Computed values

* scission of surface-bound Al(CH3)3 into surface-bound Al(CH3)2 and CH3 on Ru(0001) predosed with Cl to 5.9 atoms/nm², surface cell area 1.02 nm²: rev-vdW-DF2 (remark: this method missed its lab check on clean surfaces' barriers) activation energy (E_a) relative to the adsorbed reactant state 0.12 eV, saddle-point energy with respect to the gaseous reactant -1.10 eV
* diamond (carbon), N_C-Ge_C complex, charge -1, Cs symmetry, local vibrational mode: the only one: HSE06 at r2SCAN's lattice harmonic wavenumber 1491 cm-1